r2SCAN+rVV10 predicts that C:H glass (68 at.% C and 32 at.% H, 2.269 g/cc) (remark: a learned potential made the glass) has a Young's modulus E of 276 GPa, an average coordination number of 3.43, an average bond length of 1.484 Å, a ΔE_form of 0.283 eV per atom and a pressure (−Tr(σ)/3) of 13 GPa.

r2SCAN+rVV10 predicts that Nb–Ta–Si–O glass (15.6 at.% Nb, 10.7 at.% Ta, 2.6 at.% Si and 71.1 at.% O) (remark: a learned potential made the glass) has a volumetric mass density of 5.115 g/cc, a Young's modulus E of 70.4 GPa, an avg. CN of cations of 5.34, an average bond length of 1.921 Å and a ΔE_form of -2.90 eV per atom.